Compound, Space group, Case, Method, Remark, Result, measured
LaLuO3 (lanthanum lutetium oxide), "P3m1, No. 156", "(11-20) facet, 3.8 Å thick film", PBE+D3, -, surface energy 1.1 J/m², -
Ga2Al5P2As5, Cm, "neutral As vacancy (site 1 of 5), 42-atom cell", DFT (PBE), "doubtful: the moment doesn't fit the electron count, so bands are partly filled on this k-mesh", net spin moment of the cell 0.810 μB; largest spin moment on one atom 0.064 μB, -
4H-silicon carbide, -, "(10-10) facet, 5.4 Å layer with hydrogen surface passivation", DFT (PBE), -, electron affinity 1.9 eV, -
pyrite-type silicon diphosphide, -, "(001) facet, 11.4 Å thick film", MS2, -, ionization potential 5.0 eV, -
PbSnSeTe, R3m, "neutral Te vacancy, 28-atom cell", HSE06@PBE, -, net spin moment of the cell 0.000 μB; largest spin moment on one atom 0.000 μB, -
GeCrTe3, -, 2D sheet, HSE03, -, largest spin moment on one atom 3.362 μB, -
ScBSe3, "I-4m2, No. 119", "Ge dopant on a B site (GeB), -1.5% biaxial strain in the (001) plane (indexed on the ordered cell), 1 in 5", DFT (LDA), doubtful: it includes the strain energy of another functional's geometry, substitution energy -0.8 eV, -
clausthalite (lead selenide), -, "(001) facet, 6.1 Å thick film", HSE06@PBE, -, ionization potential 4.6 eV, -
Si2N2O (disilicon dinitride oxide), -, "(110) surface slab, around 9 angstroms thick, outermost nitrogen swapped out for antimony", DFT (PBE), -, electron affinity 4.2 eV, -
RuCoNi2PtAl5, "Amm2, No. 38", -, SCAN, -, density of states within about 0.4 eV of the Fermi level 0.267 states/eV per atom; spin polarisation near the Fermi level -0.33 %; largest spin moment on one atom 1.311 μB, -
PtPd2, "P-3m1, No. 164", "Cu dopant on a Pt site (CuPt), sublattice concentration 1/9", DFT (PBEsol), doubtful, density of states within about 0.4 eV of the Fermi level 1.458 states/eV per atom, -
Sc5InN6, "C2/m, No. 12", -, DFT (PBE), -, computed smallest direct gap 0.530 eV, -
Ba2NaAgCu2O4, "P-1, No. 2", "Zn dopant on a Cu site (ZnCu) (6-fold site), sublattice concentration 1/6", DFT (r2SCAN), -, computed widest gap near the Fermi level 1.626 eV; computed gap between filled and empty levels 0.000 eV, -
alpha-tin, -, "(111) facet, 15.1 Å layer with hydrogen surface passivation", DFT (PBE), -, ionization potential 4.3 eV, -
LaIrGe3, "I4mm, No. 107", -, DFT (r2SCAN), -, density of states within about 0.4 eV of the Fermi level 0.289 states/eV per atom, -
PbSnO3 (lead metastannate), "Cmcm, No. 63", "(110) facet, 9.3 Å thick film", DFT (PBEsol), -, ionization potential 5.5 eV, -
In2SeS, Pmn21, "(100) surface, 8.1 Å film", HSE06@PBE, -, electron affinity 4.3 eV, -
ZrWAl6, "C2/m, No. 12", "neutral Zr-on-Al antisite (ZrAl) (next to 8 Al, 3 W and 1 Zr), in-plane biaxial strain of +1%, (001)-oriented ({101} in the tetragonal setting), supercell size 24 atoms, elemental reference states", MACE-MPA-0 (machine-learned potential), -, defect formation energy 1.2 eV, -
L12 AgPt3, Pm-3m, "(111) surface, 4.5 Å film", r²SCAN+rVV10, -, density of states within about 0.2 eV of the Fermi level 1.125 states/eV per atom, -
ordered AlTe0.5Se0.5, "R3m, No. 160", "2D sheet, number of layers: 1", PBE+D3(BJ), doubtful, electron affinity 3.8 eV, -
Hf2TiS3Se3, "Cm, No. 8", "2D sheet, 2 layers thick", HSEsol, -, computed band gap 0.9 eV, -
Rb2SbBr6 (rubidium hexabromoantimonate(IV)), "Fm-3m, No. 225", "neutral interstitial Br (Br_i), 36-atom simulation cell", DFT (PBEsol), -, largest shift of a host atom 1.210 Å, -
ordered Hf0.5Zr0.5SiO4, "I-4m2, No. 119", "Ga dopant on a Si site (GaSi) (site 1 of 2), sublattice concentration 1/6", DFT (PBE), "doubtful: the moment doesn't fit the electron count, so bands are partly filled on this k-mesh", net spin moment of the cell 0.795 μB; largest spin moment on one atom 0.082 μB, -
NbCoPb, "F-43m, No. 216", -, DFT (PBEsol), without LO-TO splitting, top optical phonon 243 cm⁻¹, -
Hg3STe2, "P3m1, No. 156", "(11-20) facet, 8.9 Å thick film", DFT (PBEsol), "doubtful: the cells may differ in a second way, such as a distortion that only some of them made, so their differences needn't come from the stated change", electron affinity 4.4 eV, -
MgIn2Sb, Cm, -, SevenNet-0 (machine-learned potential), -, volume 27 Å³ per atom, -
ordered Ta0.5Nb0.5P, "Cm, No. 8", "Mo dopant on a Nb site (MoNb) (site 1 of 2), 25% Mo-doped", DFT (PBE), -, computed gap between filled and empty levels 0.000 eV, -
Nb2Mo3, "C2/m, No. 12", "(001) facet, 13.7 Å thick film", DFT (PBEsol), -, surface energy 3.2 J/m², -
AlCu, "R-3m, No. 166", "(11-20) facet, 8.2 Å thick film", DFT (LDA), -, computed band gap 0.0 eV, "bulk AlCu (body-centered orthorhombic): band gap = 0 eV (metallic, no gap)"
ordered TiGe0.5Si1.5, "P2/c, No. 13", "(001) facet, 4.3 Å thick film", rev-vdW-DF2, doubtful: it includes the strain energy of another functional's geometry, surface energy 1.9 J/m², -
TaWMo, I4mm, "(110) surface, 4.5 Å film", DFT (PBEsol), -, mean distance to the nearest neighbour 2.569 Å; distance between the film's outermost nuclei 2.154 Å; shortest distance between two atoms 2.524 Å, -
Hg3Mg3Se4S2, "Cm, No. 8", -, PBE+D3(BJ), doubtful: it includes the strain energy of another functional's geometry, energy of mixing from HgMgS2 and HgMgSe2 in the P3m1 structure 1.241 meV/atom, -